Calculated properties

Task: estimate the r2SCAN result for CaHfCu10 [Pmmm, orthorhombic].
Answer: colour CIELAB (L*) 83, colour CIELAB (a*) 1, colour CIELAB (b*) 8 and colour CIELAB (C*) 8

Q: What does r2SCAN give for SmZn2 [Imma, orthorhombic]?
A: The colour CIELAB (L*) is 78, the colour CIELAB (a*) is 2, the colour CIELAB (b*) is 9 and the colour CIELAB (C*) is 9.

Task: estimate the r2SCAN result for V2WRu9 [R3m, rhombohedral].
Answer: colour CIELAB (L*) 86, colour CIELAB (a*) 0.00, colour CIELAB (b*) -1 and colour CIELAB (C*) 1

Q: What does r²SCAN+rVV10 give for Y3AlSe2 [Immm, orthorhombic]?
A: The colour CIELAB (L*) is 70, the colour CIELAB (a*) is 1, the colour CIELAB (b*) is 5 and the colour CIELAB (C*) is 5.